First-principles data

Q: What does DFT (r2SCAN) give for the 11 O atoms (those within 4 Å of the defect) at an O vacancy (charge 0; the missing O was bonded to 1 In, 1 Ga and 1 Zn; nearest metals Zn at 2.2 Å, In at 2.2 Å, Ga at 2.6 Å, Zn at 3.2 Å and Zn at 3.3 Å) in reduced-density amorphous InGaZnO$_{4}$ (ρ = 5.53 g cm⁻³) (remark: not checked against measurements; a learned potential made the glass; it may ionize in a larger cell)?
A: The initial-state ⟨E$_{B}$(defect) − E$_{B}$(no defect)⟩ for the O 1s level of the same atoms is 0.06 eV.